Calculated properties

Task: estimate the a photovoltaic cell's simulation (drift-diffusion, with G0W0's gap and AMSET on r2SCAN's bands) result for Zn2SnSe4 (space group I-42m) (light: 520, lifetime: 1, gap: G0W0, bands: semilocal).
Answer: monochromatic cell efficiency η at 520 nm 60.0 %, open-circuit voltage under 520 nm laser illumination 1.81 V, Isc per watt of incident laser power at 520 nm 400 mA/W and PV cell fill factor under monochromatic laser light at 520 nm 83 %

Task: estimate the LAK result for tetragonal ZnSi₃P₂ (space group I4̄m2).
Answer: formation energy per atom -0.24 eV/atom

Q: What does r²SCAN give for triclinic LaMg₂GaO₅ (space group P1)?
A: The magnetic moment per atom is 0.00 Bohr magnetons per atom.

Task: estimate the HSE result for tetragonal AgBI₄ (space group P4̄2c).
Answer: computed bandgap energy 3.66 eV

Task: estimate the r²SCAN result for tetragonal NiPd₂Zn (space group P4/mmm).
Answer: bulk modulus B 170 GPa

When Ga2O (phase not stated) is measured, the formation enthalpy is -85 kcal/mol (298 K).
Task: estimate the r²SCAN result for Ga2O (space group P-1).
Answer: formation energy per atom -1.13 eV/atom

Q: What does r2SCAN+rVV10 give for CaCd7Al4As4S8 (space group R3m)?
A: The formation energy per atom is -0.85 eV/atom.

Task: estimate the HSE result for hexagonal Y₃BO₃N₂ (space group P6̄m2).
Answer: computed bandgap energy 3.82 eV